Calculated properties

the aqueous equilibrium [Hf(C2O4)2(H2O)4] ⇌ [Hf(C2O4)2(OH)(H2O)2]⁻ + H2O + H⁺, ligand, in any protonation state: oxalate / PBE0-D3(BJ)/SMD//B3LYP-D4 with 12 explicit outer waters (remark: the same calculation in ωB97M-V/SMD missed its lab check; the method's mean absolute error on like measurements is 2.2 log units) / pKa at 25 °C: 2.4
deprotonation of [WO₂(C₃H₃O₄)₂(H₂O)] to [WO₂(C₃H₃O₄)₂(OH)]⁻ and H⁺ in aqueous solution, ligand, in any protonation state: malonate / r2SCAN-D4/SMD//B3LYP-D4 with 12 explicit outer waters (remark: the same calculation in ωB97M-V/SMD missed its lab check; the method's mean absolute error on like measurements is 2.6 log units; a species often fell apart among outer waters) / pKa at 25 °C: 0.7
solution-phase equilibrium [Mn(CH₂N₅)(H₂O)₅]⁺ ⇄ [Mn(CH₂N₅)(OH)(H₂O)₄] + H⁺ (solvent: water), ligand, in any protonation state: 5-aminotetrazolate / ωB97M-V/SMD//B3LYP-D4 with no outer waters and a literature proton hydration energy (remark: this method missed its lab check; the method's mean absolute error on like measurements is 4.1 log units) / pKa at 25 °C: 11.7 / standard Gibbs energy of reaction at 25 °C: 66.6 kJ/mol
deprotonation of [As(C₆H₄O₂)(OH)] to [AsO(C₆H₄O₂)]⁻ and H⁺ in aqueous solution, ligand, in any protonation state: catecholate / ωB97M-V/SMD//B3LYP-D4 with 12 explicit outer waters plus a DLPNO-CCSD(T) correction found without them (remark: the same calculation in ωB97M-V/SMD missed its lab check; the method's mean absolute error on like measurements is 1.9 log units) / pKa at 25 °C: 5.1
aqueous acid–base equilibrium [MoO₂(C₂H₃O₂)(C₂H₄O₂)(OH)(H₂O)] ⇌ [MoO₃(C₂H₃O₂)(C₂H₄O₂)]⁻ + H⁺ + H₂O, ligand, in any protonation state: acetate / LC-ωPBE-D3(BJ)/SMD//B3LYP-D4 with no outer waters and a literature proton hydration energy (remark: the same calculation in ωB97M-V/SMD missed its lab check; the method's mean absolute error on like measurements is 4.1 log units) / pKa at 25 °C: -0.1
[Au(C₅H₇O₂)(H₂O)₃]2+ = [Au(C₅H₇O₂)(OH)(H₂O)₂]+ + H+ (aqueous), ligand, in any protonation state: acetylacetonate / PBE0-D3(BJ)/SMD//B3LYP-D4 with 12 explicit outer waters (remark: the same calculation in ωB97M-V/SMD missed its lab check; the method's mean absolute error on like measurements is 2.2 log units) / pKa at 25 °C: -0.3
conversion of aqueous [Hf(C₂H₃O₂)(OH)(H₂O)₄]²⁺ and H₂O into [Hf(C₂H₃O₂)(OH)₂(H₂O)₄]⁺ and H⁺, ligand, in any protonation state: acetate / DLPNO-CCSD(T)/CBS//B3LYP-D4 plus ωB97M-V/SMD solvation with no outer waters and a literature proton hydration energy (remark: the same calculation in ωB97M-V/SMD missed its lab check; the method's mean absolute error on like measurements is 4.4 log units) / pKa at 25 °C: 3.0
deprotonation of [SnCl₂(H₂O)] to [SnCl₂(OH)]⁻ and H⁺ in aqueous solution / DLPNO-CCSD(T)/CBS//B3LYP-D4 plus ωB97M-V/SMD solvation with no outer waters and a literature proton hydration energy (remark: the same calculation in ωB97M-V/SMD missed its lab check; the method's mean absolute error on like measurements is 4.4 log units) / pKa at 25 °C: 4.5